DFT results

Formula; Space group; Theory; Result
PuCsBr6; R-3m; r2SCAN+U; largest on-site spin moment (sphere-integrated) 3.72 μB
ordered LaAs0.75P0.25; Cmmm; r2SCAN+rVV10; formation enthalpy -1.83 eV atom⁻¹
AgRuTi4; P4/mmm; r2SCAN; "occupation n_3d per Ti atom 2.9; occupied Ti 3d band centre relative to E_F -1.35 eV; occupation n_4d per Ru atom 7.4; occupied Ru 4d band centre relative to E_F -2.79 eV; occupation n_4d per Ag atom 9.7; occupied Ag 4d band centre relative to E_F -5.33 eV"
Y3MgPt8; R3m; r2SCAN; "electronic density of states N(E_F) with SO coupling 0.46 per eV per atom; spin-orbit-corrected cohesive energy E_coh 5.65 eV atom⁻¹"
AuPt4Sr2Si3; P-4m2; r2SCAN; electronic density of states N(E_F) with SO coupling 0.46 per eV per atom
Sr2ThHfP4; P2/m; r2SCAN+rVV10; "interband ε_2 at 3 eV 6.4; interband ε_2 at 5 eV 8.3"
La2Fe2Ge2N; C2/m; r2SCAN; magnetization M 0.00 μ_B/atom
ThTlTe2Br; P21/m; r2SCAN+rVV10 shifted to the HSE06 gap; "computed absorption onset relative to the band gap 0.43 eV; direct absorption edge (α = 10 μm⁻¹) 2.71 eV; α_dir(589 nm) 0.20 per μm; ideal PCE at 0.5 μm absorber thickness (direct transitions only) 13.4 %"